Calculated properties

hybrid DFT (HSE06) run on NbSBr3 (P63/m) finished: computed E_g = 1.8 eV
DFT (r2SCAN) run on FeO2 (iron dioxide) (Ima2) finished: computed E_g = 0.4 eV
hybrid DFT (HSE06) run on LiMgSCl (Pmc21) finished: computed E_g = 4.9 eV
DD-RSH-CAM with spin-orbit coupling run on Hg2WTe2O8 (P-1) finished: computed E_g = 5.3 eV